r2SCAN meta-GGA run on tetragonal TiBa₃S₅ [I4/mcm] finished: lattice thermal conductivity along a at 300 K by the Boltzmann equation in r2SCAN = 0.68 W/(m K), lattice thermal conductivity along b at 300 K by the Boltzmann equation in r2SCAN = 0.68 W/(m K), lattice thermal conductivity along c at 300 K by the Boltzmann equation in r2SCAN = 0.64 W/(m K), free path beyond which half of the heat is carried at 300 K by the Boltzmann equation in r2SCAN = 4.2 nm, mean lattice thermal conductivity with one isotope of each element at 300 K by the Boltzmann equation in r2SCAN = 0.67 W/(m K), share of the heat-carrying phonons' scattering that is by four-phonon collisions at 300 K by the Boltzmann equation in r2SCAN = 21.0 %
r2SCAN meta-GGA run on keutschite (Cu₂AgAsS₄) finished: lattice thermal conductivity along a at 300 K by the Boltzmann equation in r2SCAN = 1.34 W/(m K), lattice thermal conductivity along b at 300 K by the Boltzmann equation in r2SCAN = 1.34 W/(m K), lattice thermal conductivity along c at 300 K by the Boltzmann equation in r2SCAN = 1.06 W/(m K), free path beyond which half of the heat is carried at 300 K by the Boltzmann equation in r2SCAN = 18.0 nm, mean lattice thermal conductivity with one isotope of each element at 300 K by the Boltzmann equation in r2SCAN = 1.25 W/(m K), share of the heat-carrying phonons' scattering that is by four-phonon collisions at 300 K by the Boltzmann equation in r2SCAN = 26.3 %
r2SCAN+rVV10 run on AgInTe2 [I-42d] finished: lattice thermal conductivity along a at 300 K by the Boltzmann equation in r2SCAN = 1.54 W/(m K), lattice thermal conductivity along b at 300 K by the Boltzmann equation in r2SCAN = 1.54 W/(m K), lattice thermal conductivity along c at 300 K by the Boltzmann equation in r2SCAN = 1.67 W/(m K), free path beyond which half of the heat is carried at 300 K by the Boltzmann equation in r2SCAN = 91.1 nm, mean lattice thermal conductivity with one isotope of each element at 300 K by the Boltzmann equation in r2SCAN = 1.59 W/(m K), share of the heat-carrying phonons' scattering that is by four-phonon collisions at 300 K by the Boltzmann equation in r2SCAN = 35.6 %; vs experimental value: thermal conductivity = 0.015 W/(cm K) (chalcopyrite)
r2SCAN+rVV10 run on tetragonal GaInAg₂Te₄ [I4̄] finished: lattice thermal conductivity along a at 300 K by the Boltzmann equation in r2SCAN = 1.45 W/(m K), lattice thermal conductivity along b at 300 K by the Boltzmann equation in r2SCAN = 1.45 W/(m K), lattice thermal conductivity along c at 300 K by the Boltzmann equation in r2SCAN = 1.48 W/(m K), free path beyond which half of the heat is carried at 300 K by the Boltzmann equation in r2SCAN = 68.7 nm, mean lattice thermal conductivity with one isotope of each element at 300 K by the Boltzmann equation in r2SCAN = 1.47 W/(m K), share of the heat-carrying phonons' scattering that is by four-phonon collisions at 300 K by the Boltzmann equation in r2SCAN = 27.5 %